Simulation summary

Within G0W0@ωB97X-D3(BJ)//ωB97X-D3(BJ), gaseous Ti(OMe)3(SMe) (name: (methanethiolato)trimethoxotitanium) (remark: not checked against measurements) is found to have a binding energy of the occupied level numbered 13 from the HOMO, degenerate sets counted once of 22.0 eV, a binding energy of the occupied level numbered 14 from the HOMO, degenerate sets counted once of 23.5 eV and a binding energy of the occupied level numbered 15 from the HOMO, degenerate sets counted once of 30.2 eV.
gaseous Mo(NtBu)2Br (name: bromobis(tert-butylimido)molybdenum) was studied in G0W0@ωB97X-D3(BJ)//ωB97X-D3(BJ) (remark: not checked against measurements), where its binding energy of the occupied level numbered 13 from the HOMO, degenerate sets counted once equals 14.1 eV, its binding energy of the occupied level numbered 14 from the HOMO, degenerate sets counted once equals 15.4 eV, its binding energy of the occupied level numbered 15 from the HOMO, degenerate sets counted once equals 15.7 eV, its binding energy of the occupied level numbered 16 from the HOMO, degenerate sets counted once equals 17.9 eV, its binding energy of the occupied level numbered 17 from the HOMO, degenerate sets counted once equals 22.5 eV and its binding energy of the occupied level numbered 18 from the HOMO, degenerate sets counted once equals 23.0 eV.
Within G0W0@ωB97X-D3(BJ)//ωB97X-D3(BJ), gaseous RhOCl2 (name: dichlorooxorhodium) (remark: not checked against measurements) is found to have a binding energy of the occupied level numbered 13 from the HOMO, degenerate sets counted once of 14.8 eV, a binding energy of the occupied level numbered 14 from the HOMO, degenerate sets counted once of 16.3 eV, a binding energy of the occupied level numbered 15 from the HOMO, degenerate sets counted once of 16.5 eV, a binding energy of the occupied level numbered 16 from the HOMO, degenerate sets counted once of 16.8 eV, a binding energy of the occupied level numbered 17 from the HOMO, degenerate sets counted once of 25.3 eV and a binding energy of the occupied level numbered 18 from the HOMO, degenerate sets counted once of 30.0 eV.
Within G0W0@ωB97X-D3(BJ)//ωB97X-D3(BJ), gaseous InCl2(NMe3) (name: dichloro(trimethylamine)indium) (remark: not checked against measurements) is found to have a binding energy of the occupied level numbered 13 from the HOMO, degenerate sets counted once of 15.2 eV, a binding energy of the occupied level numbered 14 from the HOMO, degenerate sets counted once of 17.1 eV, a binding energy of the occupied level numbered 15 from the HOMO, degenerate sets counted once of 17.6 eV, a binding energy of the occupied level numbered 16 from the HOMO, degenerate sets counted once of 20.9 eV, a binding energy of the occupied level numbered 17 from the HOMO, degenerate sets counted once of 23.2 eV and a binding energy of the occupied level numbered 18 from the HOMO, degenerate sets counted once of 23.9 eV.